Computed values

RPBE//rev-vdW-DF2 run on Al(C2H5)3 adsorbed on the Cl-precovered (5.9 nm⁻²), Al/Rh-terminated RhAl(110) surface, periodic surface cell of 1.01 square nanometres (remark: the same calculation in rev-vdW-DF2 missed its lab check on clean surfaces; the layer rearranges into a higher form than its reference, and a lower one may exist; it may split as it lands; it binds differently on the clean surface) finished: ΔE_ads relative to the clean surface (positive = weaker adsorption) = 0.91 eV
RPBE//rev-vdW-DF2 run on atomic O adsorbed on Ru(10-15) precovered with 1.2 dmbd per nm², 1.69 nm² cell, dmbd: 2,3-dimethylbutadiene (remark: the same calculation in rev-vdW-DF2 missed its lab check on clean surfaces; the clean surface's cell may differ in width) finished: ΔE_ads relative to the clean surface (positive = weaker adsorption) = -0.08 eV
optB88-vdW//rev-vdW-DF2 run on Rh(C2H4)2(acac) on Rh(211) with 4.5 Si atoms nm⁻² preadsorbed, 1.78 nm² cell, acac: acetylacetonate (remark: the same calculation in rev-vdW-DF2 missed its lab check on clean surfaces; it binds differently on the clean surface) finished: ΔE_ads relative to the clean surface (positive = weaker adsorption) = -0.14 eV
rev-vdW-DF2 run on SiCl4 adsorbed on Si-terminated C54-TiSi2(111) precovered with 3.3 (Cp) per nm², periodic surface cell of 1.82 square nanometres (remark: this method missed its lab check on clean surfaces; the clean surface's cell may differ in width) finished: ΔE_ads relative to the clean surface (positive = weaker adsorption) = -0.03 eV
optB88-vdW//rev-vdW-DF2 run on CH3O adsorbed on Mo(321) precovered with 2.4 (Cp) per nm², 1.67 nm² cell (remark: the same calculation in rev-vdW-DF2 missed its lab check on clean surfaces; the layer has a lower arrangement that the search missed; the clean surface's cell may differ in width) finished: ΔE_ads relative to the clean surface (positive = weaker adsorption) = 0.34 eV
optB88-vdW//rev-vdW-DF2 run on CH3-precovered (6.5 nm⁻²), Si-terminated TaSi2(10-12) with adsorbed TaCl5, periodic surface cell of 1.53 square nanometres (remark: the same calculation in rev-vdW-DF2 missed its lab check on clean surfaces; the surface itself rearranges; the clean surface was searched harder than the layer; it binds differently on the clean surface) finished: ΔE_ads relative to the clean surface (positive = weaker adsorption) = 0.84 eV
rev-vdW-DF2 run on HCOOH adsorbed on Ir(211) precovered with 1.6 (EtCp) per nm², 1.82 nm² cell (remark: this method missed its lab check on clean surfaces; the clean surface's cell may differ in width) finished: ΔE_ads relative to the clean surface (positive = weaker adsorption) = 0.03 eV
optB88-vdW//rev-vdW-DF2 run on atomic H adsorbed on Si-terminated CoSi2(111) precovered with 2.7 (Cp) per nm², 1.49 nm² cell (remark: the same calculation in rev-vdW-DF2 missed its lab check on clean surfaces; the search may have missed a lower arrangement of the layer; the clean surface's cell may differ in width) finished: ΔE_ads relative to the clean surface (positive = weaker adsorption) = -0.01 eV
rev-vdW-DF2 run on SiH2I2 adsorbed on a MnP-type RhSi(011) slab (axes b < a < c), Si-terminated and precovered with 8.2 I per nm², periodic surface cell of 1.58 square nanometres (remark: this method missed its lab check on clean surfaces; an adsorbed state may be short-lived; it may split as it lands; it binds differently on the clean surface) finished: ΔE_ads relative to the clean surface (positive = weaker adsorption) = 0.24 eV
RPBE//rev-vdW-DF2 run on SiH2Cl2 adsorbed on Ru/Si-terminated CsCl-type RuSi(110) precovered with 7.2 Cl per nm², 0.97 nm² cell (remark: the same calculation in rev-vdW-DF2 missed its lab check on clean surfaces; the layer rearranges into a higher form than its reference, and a lower one may exist; an adsorbed state may be short-lived; it may split as it lands) finished: ΔE_ads relative to the clean surface (positive = weaker adsorption) = 1.79 eV
r2SCAN+rVV10//rev-vdW-DF2 run on SiH3Cl/Si-terminated NbSi2(10-12) with an Br precoverage of 6.5 nm⁻², periodic surface cell of 1.53 square nanometres (remark: the same calculation in rev-vdW-DF2 missed its lab check on clean surfaces; the surface itself rearranges; an adsorbed state may be short-lived; it binds differently on the clean surface) finished: ΔE_ads relative to the clean surface (positive = weaker adsorption) = 0.73 eV
RPBE//rev-vdW-DF2 run on Ni(EtCp)2 adsorbed on Al/Ni-terminated NiAl(110) precovered with 21.9 Ni per nm², periodic surface cell of 1.64 square nanometres (remark: the same calculation in rev-vdW-DF2 missed its lab check on clean surfaces; the program warned about an electronic state; it binds differently on the clean surface) finished: ΔE_ads relative to the clean surface (positive = weaker adsorption) = -0.74 eV
r2SCAN+rVV10//rev-vdW-DF2 run on SiH3CH3 adsorbed on the mixed cobalt/silicon-terminated (100) face of CoSi already covered with 4.3 PF3 species per square nanometer, periodic surface cell of 1.17 square nanometres (remark: the same calculation in rev-vdW-DF2 missed its lab check on clean surfaces; it may split as it lands; the slab's lower magnetic state isn't used) finished: ΔE_ads relative to the clean surface (positive = weaker adsorption) = 0.16 eV
optB88-vdW//rev-vdW-DF2 run on H2 adsorbed on the mixed aluminum/iridium-terminated (110) face of IrAl already covered with 8.8 CH3 species per square nanometer, periodic surface cell of 1.02 square nanometres (remark: the same calculation in rev-vdW-DF2 missed its lab check on clean surfaces; it may split as it lands) finished: ΔE_ads relative to the clean surface (positive = weaker adsorption) = -0.02 eV
rev-vdW-DF2 run on SiH3CH3 adsorbed at 5.7 Cl nm⁻² precoverage on the Ni-terminated δ-Ni2Si(100) surface (axes b<a<c), periodic surface cell of 1.05 square nanometres (remark: this method missed its lab check on clean surfaces; it may split as it lands) finished: ΔE_ads relative to the clean surface (positive = weaker adsorption) = 0.31 eV
RPBE//rev-vdW-DF2 run on SiH2Cl2 adsorbed on silicon-terminated IrSi(011) (lattice axes b < a < c) with a precoverage of 7.6 Si per nm², periodic surface cell of 1.57 square nanometres (remark: the same calculation in rev-vdW-DF2 missed its lab check on clean surfaces; an adsorbed state may be short-lived) finished: ΔE_ads relative to the clean surface (positive = weaker adsorption) = 0.00 eV